Relaxed structures from a DFT study of these cases:
- the reaction Al* + NMe3(g) → Al(NMe3)* at a top Al atom (originally bonded to 6 F) on α-AlF3(01-12) at its sixfold site
- the reaction Al(NMe3)* + 3 F* → Al vacancy + AlF3(NMe3)(g) at a top Al atom (originally bonded to 6 F) on α-AlF3(01-12) at its sixfold site
- the reaction Al* + 3 F* → Al vacancy + AlF3(g) at a top Al atom (originally bonded to 6 F) on α-AlF3(01-12) at its sixfold site
- the reaction Al* + 3 F* + NMe3(g) → Al vacancy + AlF3(NMe3)(g) at a top Al atom (originally bonded to 6 F) on α-AlF3(01-12) at its sixfold site
- the vacancy left by removing a top Al atom (originally bonded to 6 F) and 3 F on α-AlF3(01-12) at its sixfold site
- the etch reaction AlF3(s) + NMe3(g) → AlF3(NMe3)(g) of bulk AlF3 (R-3c)
- a top Al atom (originally bonded to 6 F) carrying 1 NMe3 on α-AlF3(01-12) at its sixfold site

They can include metastable forms and reference structures, such as a clean host or a free molecule. Learned potentials proposed many of the starting structures, and made any amorphous part.

A slab (Al48C3F144H9N), relaxed in r2SCAN+rVV10 with the first 56 atoms held:
205
Lattice="13.872 0 0 0.5614 13.8607 0 0 0 30" pbc="T T F"
F 6.68 0.451 6
F 13.616 0.451 6.001
F 3.353 3.916 6
F 10.285 3.914 6.001
F 6.958 7.379 6.001
F 13.898 7.383 6
F 3.633 10.847 6
F 10.57 10.849 6
F 1.965 0.369 7.363
F 8.901 0.369 7.363
F 3.991 1.794 7.396
F 10.927 1.794 7.397
F 5.574 3.834 7.363
F 12.509 3.834 7.362
F 0.663 5.26 7.395
F 7.6 5.259 7.396
F 2.246 7.3 7.363
F 9.181 7.299 7.362
F 4.272 8.725 7.396
F 11.207 8.725 7.395
F 5.854 10.765 7.363
F 12.791 10.765 7.363
F 0.944 12.19 7.396
F 7.88 12.19 7.396
Al 0.153 0.141 7.579
Al 7.089 0.141 7.579
Al 3.762 3.606 7.579
Al 10.697 3.606 7.58
Al 0.434 7.072 7.579
Al 7.37 7.071 7.579
Al 4.042 10.536 7.579
Al 10.978 10.537 7.579
Al 3.605 0.18 7.966
Al 10.541 0.18 7.967
Al 0.277 3.646 7.966
Al 7.214 3.645 7.967
Al 3.886 7.111 7.966
Al 10.822 7.111 7.965
Al 0.559 10.576 7.966
Al 7.494 10.576 7.966
F 6.93 1.913 8.076
F 13.866 1.913 8.076
F 2.002 3.298 8.083
F 8.938 3.297 8.086
F 3.603 5.378 8.076
F 10.539 5.378 8.075
F 5.611 6.763 8.085
F 12.546 6.763 8.082
F 7.211 8.843 8.075
F 14.147 8.843 8.077
F 2.283 10.227 8.084
F 9.219 10.228 8.083
F 3.883 12.308 8.076
F 10.819 12.308 8.077
F 5.891 13.693 8.084
F 12.827 13.693 8.084
F 4.141 3.338 9.418
F 0.815 6.803 9.421
F 7.743 6.81 9.424
F 4.422 10.272 9.424
F 11.363 10.265 9.409
F 1.097 13.725 9.42
F 8.029 13.733 9.422
F 11.047 3.362 9.473
F 3.299 0.603 9.617
F 10.229 0.594 9.618
F 6.927 4.075 9.618
F 13.848 4.068 9.615
F 3.568 7.541 9.613
F 10.504 7.515 9.615
F 7.17 11.005 9.612
F 14.117 11.002 9.615
F 5.466 0.602 10.895
F 12.396 0.579 10.887
F 0.689 2.003 10.867
F 7.61 2.017 10.882
F 2.137 4.064 10.868
F 4.274 5.488 10.876
F 5.729 7.539 10.873
F 12.672 7.523 10.858
F 0.945 8.945 10.878
F 7.875 8.954 10.877
F 2.411 10.995 10.876
F 9.339 10.996 10.858
F 4.56 12.415 10.884
F 11.5 12.406 10.87
F 9.075 4.068 10.977
F 11.206 5.468 10.957
Al 0.279 0.274 11.13
Al 7.22 0.28 11.135
Al 3.881 3.745 11.134
Al 0.546 7.199 11.137
Al 7.481 7.212 11.141
Al 4.161 10.675 11.138
Al 11.095 10.668 11.114
Al 10.829 3.728 11.257
Al 4.018 7.214 11.347
Al 10.956 7.204 11.348
Al 0.697 10.67 11.345
Al 7.628 10.679 11.342
Al 3.748 0.284 11.352
Al 10.681 0.269 11.354
Al 0.425 3.736 11.352
Al 7.352 3.753 11.358
F 3.494 2.043 11.616
F 10.427 2.008 11.633
F 5.593 3.42 11.588
F 12.567 3.379 11.603
F 7.084 5.521 11.613
F 14.044 5.502 11.616
F 2.266 6.891 11.609
F 9.194 6.902 11.614
F 3.77 8.98 11.615
F 10.704 8.98 11.585
F 5.876 10.359 11.618
F 12.813 10.352 11.61
F 7.38 12.442 11.613
F 14.327 12.434 11.618
F 2.557 13.811 11.618
F 9.489 13.794 11.61
F 10.772 11.146 12.84
F 6.96 0.747 12.885
F 13.831 0.739 12.865
F 3.589 4.21 12.872
F 7.154 7.691 12.875
F 14.111 7.677 12.872
F 3.859 11.147 12.881
F 10.615 4.067 13.015
F 11.37 6.986 13.044
F 4.154 0.011 13.071
F 0.856 3.45 13.057
F 7.662 3.485 13.075
F 4.402 6.944 13.069
F 1.104 10.396 13.065
F 8.006 10.395 13.067
F 11.577 13.843 13.096
F 12.722 4.093 14.349
F 11.527 9.071 14.332
F 8.157 12.535 14.343
F 2.137 0.649 14.393
F 4.288 2.145 14.421
F 0.951 5.616 14.412
F 2.384 7.586 14.415
F 9.311 7.644 14.36
F 4.531 9.086 14.395
F 12.956 11.041 14.367
F 1.261 12.536 14.393
Al 0.403 0.412 14.494
Al 7.298 0.405 14.537
Al 3.974 3.889 14.526
F 5.709 4.128 14.461
F 7.848 5.643 14.459
Al 0.64 7.343 14.522
Al 7.583 7.376 14.521
Al 4.257 10.817 14.529
Al 11.218 10.772 14.456
F 6.008 11.032 14.491
F 11.176 2.016 14.558
F 9.06 0.571 14.729
Al 10.986 3.866 14.836
Al 3.888 0.407 14.904
Al 0.54 3.863 14.901
Al 7.483 3.875 14.912
Al 4.145 7.338 14.906
Al 11.081 7.343 14.872
Al 0.838 10.793 14.891
Al 7.793 10.798 14.899
Al 10.861 0.336 14.96
F 9.215 3.53 15.006
F 10.705 5.63 15.008
F 12.648 0.007 15.081
F 5.683 0.055 15.112
F 0.241 2.028 15.136
F 7.138 2.047 15.116
F 2.358 3.535 15.078
F 3.829 5.542 15.128
F 12.893 7.031 15.102
F 5.946 7.062 15.098
F 0.52 9.005 15.131
F 2.631 10.496 15.125
F 9.599 10.47 15.058
F 11.09 12.414 15.086
F 4.123 12.466 15.124
F 7.455 9.019 15.166
F 10.793 7.871 16.428
F 3.591 0.804 16.492
F 11.31 3.662 16.473
F 7.2 4.217 16.52
F 0.356 4.251 16.504
F 3.858 7.778 16.486
F 0.486 11.262 16.459
F 7.623 11.301 16.484
N 10.733 0.458 17.01
H 9.738 2.341 17.04
H 12.246 1.958 17.142
H 8.662 0.912 17.161
H 10.127 12.561 17.33
H 11.898 12.324 17.431
H 12.795 0.273 17.464
C 9.616 1.346 17.455
C 12 1.004 17.598
C 11.07 12.993 17.661
H 9.635 1.413 18.544
H 11.845 1.156 18.668
H 11.03 13.142 18.742

A slab (Al48C3F144H9N), relaxed in r2SCAN+rVV10 with the first 56 atoms held:
205
Lattice="13.872 0 0 0.5614 13.8607 0 0 0 30" pbc="T T F"
F 6.68 0.451 6
F 13.616 0.451 6.001
F 3.353 3.916 6
F 10.285 3.914 6.001
F 6.958 7.379 6.001
F 13.898 7.383 6
F 3.633 10.847 6
F 10.57 10.849 6
F 1.965 0.369 7.363
F 8.901 0.369 7.363
F 3.991 1.794 7.396
F 10.927 1.794 7.397
F 5.574 3.834 7.363
F 12.509 3.834 7.362
F 0.663 5.26 7.395
F 7.6 5.259 7.396
F 2.246 7.3 7.363
F 9.181 7.299 7.362
F 4.272 8.725 7.396
F 11.207 8.725 7.395
F 5.854 10.765 7.363
F 12.791 10.765 7.363
F 0.944 12.19 7.396
F 7.88 12.19 7.396
Al 0.153 0.141 7.579
Al 7.089 0.141 7.579
Al 3.762 3.606 7.579
Al 10.697 3.606 7.58
Al 0.434 7.072 7.579
Al 7.37 7.071 7.579
Al 4.042 10.536 7.579
Al 10.978 10.537 7.579
Al 3.605 0.18 7.966
Al 10.541 0.18 7.967
Al 0.277 3.646 7.966
Al 7.214 3.645 7.967
Al 3.886 7.111 7.966
Al 10.822 7.111 7.965
Al 0.559 10.576 7.966
Al 7.494 10.576 7.966
F 6.93 1.913 8.076
F 13.866 1.913 8.076
F 2.002 3.298 8.083
F 8.938 3.297 8.086
F 3.603 5.378 8.076
F 10.539 5.378 8.075
F 5.611 6.763 8.085
F 12.546 6.763 8.082
F 7.211 8.843 8.075
F 14.147 8.843 8.077
F 2.283 10.227 8.084
F 9.219 10.228 8.083
F 3.883 12.308 8.076
F 10.819 12.308 8.077
F 5.891 13.693 8.084
F 12.827 13.693 8.084
F 4.14 3.34 9.424
F 11.077 3.331 9.413
F 0.811 6.796 9.424
F 7.742 6.805 9.423
F 4.425 10.271 9.417
F 1.1 13.733 9.416
F 8.032 13.74 9.424
F 11.331 10.299 9.471
F 3.294 0.611 9.615
F 10.222 0.58 9.618
F 6.893 4.072 9.614
F 13.833 4.072 9.613
F 3.571 7.533 9.616
F 10.511 7.516 9.617
F 7.205 11.009 9.616
F 14.129 11.003 9.613
F 5.46 0.613 10.884
F 12.392 0.593 10.865
F 0.669 2.015 10.868
F 7.603 2.025 10.879
F 2.129 4.063 10.874
F 9.06 4.067 10.877
F 4.274 5.482 10.888
F 11.207 5.461 10.876
F 5.733 7.53 10.881
F 12.674 7.507 10.883
F 0.966 8.934 10.868
F 7.883 8.948 10.881
F 2.42 11.002 10.861
F 4.559 12.423 10.877
F 9.354 11 10.961
F 11.497 12.409 10.973
Al 0.272 0.271 11.125
Al 7.212 0.281 11.137
Al 3.878 3.746 11.139
Al 10.815 3.734 11.122
Al 0.552 7.205 11.141
Al 7.488 7.213 11.141
Al 4.162 10.678 11.133
Al 3.746 0.286 11.349
Al 10.679 0.277 11.349
Al 0.415 3.743 11.342
Al 7.345 3.754 11.345
Al 0.708 10.665 11.348
Al 11.109 10.655 11.251
Al 4.019 7.216 11.352
Al 10.958 7.193 11.358
Al 7.634 10.681 11.355
F 3.491 2.049 11.617
F 10.42 2.044 11.582
F 5.593 3.424 11.617
F 12.534 3.409 11.605
F 7.091 5.512 11.614
F 14.042 5.5 11.621
F 2.27 6.88 11.614
F 9.197 6.868 11.606
F 10.707 8.936 11.625
F 3.771 8.978 11.613
F 12.848 10.314 11.6
F 5.874 10.356 11.588
F 14.329 12.438 11.61
F 7.372 12.453 11.614
F 2.553 13.827 11.616
F 9.486 13.831 11.632
F 6.927 0.773 12.877
F 13.824 0.768 12.853
F 10.498 4.137 12.876
F 3.564 4.208 12.883
F 7.17 7.671 12.88
F 14.117 7.665 12.882
F 3.877 11.151 12.87
F 1.16 10.375 13.042
F 10.88 11.04 12.986
F 4.149 0.027 13.071
F 11.066 0.145 13.089
F 0.821 3.471 13.065
F 7.719 3.491 13.074
F 11.341 6.838 13.061
F 4.399 6.938 13.074
F 7.942 10.395 13.071
F 12.653 4.059 14.346
F 11.509 8.967 14.301
F 13.024 11.069 14.285
F 1.269 12.561 14.312
F 2.137 0.675 14.403
F 4.266 2.161 14.435
F 9.319 7.547 14.387
F 2.382 7.564 14.432
F 4.54 9.078 14.396
F 8.169 12.568 14.358
Al 0.405 0.409 14.475
Al 7.304 0.418 14.519
Al 3.961 3.895 14.533
Al 10.914 3.889 14.523
F 5.707 4.123 14.452
F 0.921 5.609 14.453
F 7.847 5.616 14.455
Al 0.635 7.368 14.54
Al 7.583 7.369 14.533
Al 4.259 10.818 14.523
F 6.001 11.038 14.49
F 9.068 0.701 14.596
F 11.186 2.132 14.69
Al 11.3 10.698 14.785
Al 10.84 0.34 14.916
Al 3.887 0.403 14.91
Al 0.537 3.861 14.89
Al 7.464 3.879 14.906
Al 4.151 7.344 14.909
Al 11.094 7.334 14.9
Al 0.823 10.817 14.875
Al 7.8 10.797 14.904
F 9.524 10.443 14.996
F 11.02 12.508 14.999
F 5.686 0.092 15.107
F 12.64 0.087 15.085
F 0.242 2.043 15.113
F 7.151 2.07 15.118
F 2.335 3.565 15.12
F 9.269 3.561 15.075
F 3.833 5.538 15.141
F 10.805 5.5 15.143
F 5.948 7.027 15.095
F 12.899 7.006 15.125
F 0.526 9.016 15.146
F 2.639 10.491 15.088
F 4.121 12.475 15.116
F 7.44 8.997 15.169
F 11.684 10.504 16.402
F 0.638 11.376 16.436
F 3.597 0.813 16.498
F 7.237 4.208 16.525
F 14.028 4.197 16.48
F 10.736 7.649 16.488
F 3.871 7.763 16.494
F 7.565 11.316 16.477
N 10.637 0.489 16.943
H 8.54 0.816 17.035
H 9.594 12.943 16.975
H 10.122 2.54 17.117
H 11.881 2.191 17.206
H 12.051 12.403 17.235
C 9.267 0.072 17.366
C 10.883 1.852 17.486
H 13.176 13.761 17.463
C 12.159 13.415 17.621
H 9.223 0.032 18.456
H 10.819 1.826 18.575
H 11.946 13.424 18.692

A slab (Al48C3F144H9N), relaxed in r2SCAN+rVV10 with the first 56 atoms held:
205
Lattice="13.872 0 0 0.5614 13.8607 0 0 0 30" pbc="T T F"
F 6.68 0.451 6
F 13.616 0.451 6.001
F 3.353 3.916 6
F 10.285 3.914 6.001
F 6.958 7.379 6.001
F 13.898 7.383 6
F 3.633 10.847 6
F 10.57 10.849 6
F 1.965 0.369 7.363
F 8.901 0.369 7.363
F 3.991 1.794 7.396
F 10.927 1.794 7.397
F 5.574 3.834 7.363
F 12.509 3.834 7.362
F 0.663 5.26 7.395
F 7.6 5.259 7.396
F 2.246 7.3 7.363
F 9.181 7.299 7.362
F 4.272 8.725 7.396
F 11.207 8.725 7.395
F 5.854 10.765 7.363
F 12.791 10.765 7.363
F 0.944 12.19 7.396
F 7.88 12.19 7.396
Al 0.153 0.141 7.579
Al 7.089 0.141 7.579
Al 3.762 3.606 7.579
Al 10.697 3.606 7.58
Al 0.434 7.072 7.579
Al 7.37 7.071 7.579
Al 4.042 10.536 7.579
Al 10.978 10.537 7.579
Al 3.605 0.18 7.966
Al 10.541 0.18 7.967
Al 0.277 3.646 7.966
Al 7.214 3.645 7.967
Al 3.886 7.111 7.966
Al 10.822 7.111 7.965
Al 0.559 10.576 7.966
Al 7.494 10.576 7.966
F 6.93 1.913 8.076
F 13.866 1.913 8.076
F 2.002 3.298 8.083
F 8.938 3.297 8.086
F 3.603 5.378 8.076
F 10.539 5.378 8.075
F 5.611 6.763 8.085
F 12.546 6.763 8.082
F 7.211 8.843 8.075
F 14.147 8.843 8.077
F 2.283 10.227 8.084
F 9.219 10.228 8.083
F 3.883 12.308 8.076
F 10.819 12.308 8.077
F 5.891 13.693 8.084
F 12.827 13.693 8.084
F 4.139 3.342 9.431
F 11.077 3.344 9.419
F 0.808 6.801 9.418
F 7.743 6.807 9.419
F 4.419 10.252 9.416
F 11.355 10.27 9.42
F 1.081 13.759 9.462
F 8.028 13.763 9.469
F 10.262 0.601 9.624
F 3.286 0.656 9.584
F 6.891 4.049 9.617
F 13.84 4.055 9.616
F 3.565 7.525 9.618
F 10.5 7.532 9.614
F 7.173 10.996 9.614
F 14.115 10.995 9.614
F 4.574 12.405 10.802
F 5.488 0.62 10.881
F 0.68 2.013 10.946
F 2.134 4.059 10.877
F 9.058 4.072 10.864
F 4.257 5.477 10.927
F 11.198 5.483 10.894
F 5.72 7.533 10.873
F 12.658 7.529 10.874
F 0.94 8.938 10.862
F 7.871 8.948 10.875
F 2.413 10.986 10.87
F 9.34 10.99 10.87
F 11.516 12.413 10.897
F 12.415 0.607 10.956
F 7.609 2.016 10.97
Al 3.875 3.733 11.15
Al 10.809 3.74 11.131
Al 0.539 7.208 11.131
Al 7.475 7.214 11.132
Al 4.159 10.674 11.127
Al 11.094 10.678 11.131
Al 0.293 0.267 11.232
Al 3.766 0.275 11.246
Al 7.232 0.275 11.25
Al 0.694 10.664 11.347
Al 10.697 0.284 11.371
Al 0.412 3.746 11.35
Al 7.345 3.754 11.35
Al 4.009 7.217 11.355
Al 10.945 7.214 11.352
Al 7.626 10.677 11.352
F 3.511 2.02 11.623
F 10.423 2.051 11.61
F 5.588 3.429 11.62
F 12.528 3.428 11.608
F 7.082 5.521 11.589
F 14.026 5.515 11.592
F 2.256 6.894 11.616
F 9.191 6.894 11.613
F 3.765 8.982 11.622
F 10.701 8.977 11.614
F 12.808 10.338 11.608
F 5.864 10.353 11.613
F 7.37 12.426 11.624
F 14.327 12.411 11.62
F 2.606 13.781 11.582
F 9.52 13.793 11.626
F 3.549 4.122 12.919
F 10.48 4.176 12.875
F 7.156 7.674 12.869
F 14.09 7.667 12.87
F 10.759 11.15 12.859
F 3.857 11.192 12.87
F 4.827 13.818 12.927
F 6.998 0.648 13.026
F 0.084 0.658 12.974
F 1.104 10.333 13.05
F 11.064 0.08 13.103
F 0.836 3.564 13.059
F 7.72 3.555 13.064
F 4.397 6.944 13.076
F 11.322 6.931 13.077
F 7.984 10.373 13.071
F 2.264 0.737 14.225
F 12.624 4.168 14.298
F 12.928 11.027 14.331
F 1.27 12.474 14.275
F 5.654 4.114 14.43
F 7.81 5.636 14.438
F 2.376 7.593 14.385
F 9.308 7.561 14.426
F 4.515 9.107 14.37
F 11.469 9.073 14.386
F 8.133 12.489 14.363
Al 10.9 3.922 14.523
F 0.914 5.644 14.486
Al 0.631 7.38 14.522
Al 7.557 7.37 14.521
Al 4.23 10.841 14.525
Al 11.193 10.808 14.489
F 5.959 11.078 14.487
Al 3.915 0.352 14.584
F 9.168 0.692 14.569
Al 3.924 3.919 14.588
F 11.222 2.188 14.719
Al 0.504 0.357 14.756
F 4.197 2.135 14.772
Al 7.374 0.36 14.854
Al 0.485 3.877 14.878
Al 7.442 3.876 14.891
Al 11.076 7.349 14.912
Al 4.13 7.375 14.898
Al 0.822 10.832 14.868
Al 7.77 10.814 14.92
F 12.613 0.034 15.034
Al 10.877 0.38 14.967
F 0.196 2.125 14.973
F 7.116 2.132 15.025
F 5.537 0.113 15.113
F 9.256 3.614 15.062
F 5.922 7.065 15.105
F 12.875 7.057 15.102
F 0.522 9.018 15.132
F 7.441 9.007 15.116
F 2.634 10.519 15.144
F 9.581 10.484 15.095
F 11.081 12.451 15.125
F 4.067 12.555 15.114
F 2.299 3.617 15.166
F 10.783 5.547 15.169
F 3.814 5.573 15.154
F 1.085 0.141 16.32
F 14.296 11.232 16.437
F 7.635 0.095 16.491
F 13.949 4.222 16.464
F 7.184 4.265 16.495
F 3.819 7.819 16.472
F 10.791 7.784 16.494
F 7.493 11.129 16.526
N 10.83 0.649 17.004
H 8.942 1.639 17.037
H 12.603 1.838 17.051
H 10.373 2.717 17.096
H 12.859 0.117 17.403
C 9.945 1.773 17.427
H 9.919 13.02 17.39
C 12.19 0.96 17.546
H 11.626 12.471 17.526
C 10.923 13.279 17.717
H 9.902 1.794 18.518
H 12.094 1.171 18.613
H 10.913 13.485 18.789
